Calculated properties

Formula	Symmetry	System	Theory	Calculated lowest direct bandgap [eV]
Hf4S7Se	R3m, No. 160	-	HSEsol	1.221
CaH12O6I2	P321, No. 150	on the lattice of CaH12O6Br2	LAK	4.322